Simulation summary

* elpasolite F6KRb2Sc in Fm-3m: r²SCAN formation energy -3.6 eV/atom
* Br2InTl in Amm2: r²SCAN formation energy -0.9 eV/atom
* Na3AlAs2 in Ibam: r²SCAN formation energy -0.7 eV/atom
* Ag3As2K3 in R-3m: HSE formation energy -0.4 eV/atom
* Ca3Cu2Pt2Si4 in Immm: r²SCAN formation energy -0.7 eV/atom
* tungsten oxytribromide (WOBr3) in P42/mnm: r2SCAN+U+rVV10 formation energy -1.0 eV/atom; vs lab value: WOBr3 (phase not stated): formation enthalpy = -527 kJ/mol (single crystal)
* CaHI in P4/nmm: vdW-DF-cx formation energy -1.2 eV/atom
* Be2PO2F5 in P1: GGA-PBE formation energy -2.8 eV/atom